Simulation summary

ZnAu₂GeS₄ (I-42m, tetragonal) | r2SCAN-L (remark: doubtful: it includes the strain energy of another functional's geometry) | formation energy from the elements -0.27 eV per atom
InMn₂CuTe₄ (I-42m, tetragonal) | PBEsol+U | hole conductivity effective mass (directional harmonic mean) 0.333 m0 | maximum site-projected spin moment 4.505 μB
ordered In₀.₈Ga₀.₂P (R3m, rhombohedral) | r2SCAN | hole conductivity effective mass (directional harmonic mean) 0.181 m0
MgSiPAs (I2₁2₁2₁, orthorhombic) | BEEF-vdW | bulk elastic modulus 65 GPa
Ga₂Si₂S₃O₃ (P1, triclinic) | SevenNet-0 (machine-learned potential) (remark: without LO-TO splitting) | ω_max(Γ) 886 cm-1
TaSc₂LiO₆ (P2₁/c, monoclinic) | HSE06 | calculated lowest direct bandgap 5.675 eV
CuVO3 (Cmcm) | SOGGA | mean atomic volume 13.6 Å^3/atom
RbHS (P2₁/m, monoclinic), +1.5% biaxial (010) strain at constant perpendicular cell length | LDA | strain energy per atom 1.238 meV atom⁻¹ | average in-plane stress (tensile positive) 0.539 GPa
AlSnRbF₆ (P1, triclinic), lattice fixed to that of CsSnAlF₆ | r2SCAN (remark: doubtful) | wavenumber of the lowest-lying optical phonon at the Brillouin zone centre (negative if imaginary) 21.30 cm-1 | direction-averaged optical dielectric constant 2.211 | long-wavelength refractive index n_∞ averaged over polarisation directions 1.487
Mn₂SrSb₂ (P-3m1, trigonal), -1% isotropic strain within the (0001) plane | SevenNet-l3i5 (machine-learned potential) (remark: not the ground state) | mean atomic volume 28.2 Å^3/atom
AlY (Pm-3m, cubic) | PBEsol | average DOS within approximately ±0.4 eV of the Fermi level 0.427 states/eV per atom | G_Hill 38.93 GPa | VRH-averaged elastic modulus E 98.02 GPa | elastic stiffness c11 88.33 GPa | elastic stiffness c12 57.53 GPa | elastic stiffness c44 71.06 GPa
CuAgBa (P-6m2, hexagonal) | r2SCAN | density 6.278 g cm⁻³ | mean nearest-neighbour distance 2.933 Å | a-axis lattice constant 4.622 Å | c lattice constant 4.414 Å | average distance from the Ag site to its 3 nearest neighbors 2.668 Å
ZnBeS₂ (Pmn2₁, orthorhombic) | PBEsol | mean atomic volume 16.5 Å^3/atom
ZrTiSr₂O₆ (C2/m, monoclinic) | MACE-MPA-0 (machine-learned potential) | bulk elastic modulus 158 GPa
AlGa₄P₄Sb (Imm2, orthorhombic) | r2SCAN (remark: without LO-TO splitting) | ω_max(Γ) 435 cm-1
ZnMg₆O₇ (I4/mmm, tetragonal) | PBEsol | Debye characteristic temperature from elastic data 836.4 K
HfRh2Zn (P4/mmm) | OFR2 | mean atomic volume 14.8 Å^3/atom
ZnPdLaCa (F-43m, cubic) | PBEsol | elastic stiffness c44 25.62 GPa | orientationally averaged unscreened plasma frequency 4.491 eV | direction-averaged resistivity scaling figure of merit (ρ_0λ) 12.59 10⁻¹⁶ Ω m² | Hill-averaged Poisson ratio 0.332 | speed of sound (longitudinal, polycrystalline) 3.763 km/s | transverse elastic wave velocity in the polycrystal 1.887 km/s
ZrSrP₂O₈ (P-3, trigonal) | HISS+SOC | calculated lowest direct bandgap 6.555 eV | hole conductivity effective mass (directional harmonic mean) 2.148 m0 | G_Hill 43.86 GPa | VRH-averaged elastic modulus E 110.3 GPa | elastic stiffness c11 181.1 GPa | elastic stiffness c12 91.24 GPa
Sc6Al2O (Fm-3m) | vdW-DF-cx (remark: doubtful: it includes the strain energy of another functional's geometry) | formation energy from the elements -0.97 eV per atom
Cs₂Sr₂PBi (P4mm, tetragonal), -1.5% isotropic strain within the (100) plane | SevenNet-l3i5 (machine-learned potential) | mean atomic volume 45.3 Å^3/atom
SnNi (P6₃/mmc, hexagonal), +0.75% [0001] uniaxial strain | r2SCAN+SOC | average DOS within approximately ±0.2 eV of the Fermi level 0.505 states/eV per atom | average Fermi velocity 7.229 10⁵ m/s
GaIn₂ScN₄ (R3m, rhombohedral) | DD-RSH-CAM | calculated E_g 2.38 eV
Ca4MgCdPd4 (C2/m) | r2SCAN+D3(BJ) | formation energy from the elements -0.66 eV per atom